Simulation summary

When BCl3 adsorbed on a free monolayer of MoS2, with one top S in 16 missing (coverage 0.72 per nm², intact) is calculated with RPBE-D3//r2SCAN+rVV10 (remark: not checked against measurements), the binding energy to the surface (negative if bound) is -0.41 eV.
When a Zn atom (bonded to 4 O; to 5 O without the defect; 2.59 Å from the defect) at an O vacancy (charge 0; the missing O was bonded to 1 In, 1 Ga and 2 Zn; nearest metals In at 1.4 Å, Zn at 1.8 Å, Zn at 2.6 Å, Ga at 3.0 Å and Ga at 3.6 Å) in amorphous In-Ga-Zn-O (In:Ga:Zn = 3:1:2) is calculated with r2SCAN (remark: not checked against measurements; a learned potential made the glass; with the core hole its sign may differ), the initial-state Zn 1s binding energy relative to the average for zinc in the defect-free film is -0.02 eV and the defect-induced initial-state shift in the Zn 1s binding energy of the same atom is 0.11 eV.